DFT results

monoclinic MnGeF8 (space group No. 12) | r²SCAN+rVV10 | ferromagnetic stabilization energy relative to the lowest competing magnetic order: -1 meV per magnetic atom
cubic Ni16Si7PoO32 (space group No. 215) | r²SCAN+U | ferromagnetic stabilization energy relative to the lowest competing magnetic order: -3 meV per magnetic atom
marcasite lithium superoxide (space group No. 58) | r²SCAN+rVV10 | ferromagnetic stabilization energy relative to the lowest competing magnetic order: -19.9 meV per magnetic atom
monoclinic CdVO3 (space group No. 14) | r²SCAN+U | ferromagnetic stabilization energy relative to the lowest competing magnetic order: 13 meV per magnetic atom
hexagonal In2V3Cl8 (space group No. 194) | r²SCAN+rVV10 (remark: the magnetic order is undecided) | ferromagnetic stabilization energy relative to the lowest competing magnetic order: -38 meV per magnetic atom
cubic AgOsO3 (space group No. 216) | DFT (r2SCAN) | ferromagnetic stabilization energy relative to the lowest competing magnetic order: -114 meV per magnetic atom
orthorhombic Ta2W2Co2PbSn (space group No. 63) | DFT (r2SCAN) | ferromagnetic stabilization energy relative to the lowest competing magnetic order: -4 meV per magnetic atom
cubic NiRh3 (space group No. 221) | DFT (r2SCAN) | ferromagnetic stabilization energy relative to the lowest competing magnetic order: 46 meV per magnetic atom
rhombohedral Rb3LaIrO6 (space group No. 167) | DFT (r2SCAN) | ferromagnetic stabilization energy relative to the lowest competing magnetic order: -12 meV per magnetic atom
rhombohedral LiLa2FeO6 (space group No. 148) | r²SCAN+U | ferromagnetic stabilization energy relative to the lowest competing magnetic order: -12 meV per magnetic atom
Sr4Ca2Pb2Mg3NiW4O24 (space group P-1) | DFT (r2SCAN) (remark: the magnetic order is undecided) | ferromagnetic stabilization energy relative to the lowest competing magnetic order: 0.0 meV per magnetic atom
monoclinic Sc3Zr3Ni2 (space group No. 8) | DFT (r2SCAN) (remark: the magnetic order is undecided) | ferromagnetic stabilization energy relative to the lowest competing magnetic order: 1 meV per magnetic atom